First-principles data

[r2SCAN] MgZn2O3 (P-3m1, #164): energy relative to the Imm2 structure = 21.45 meV/atom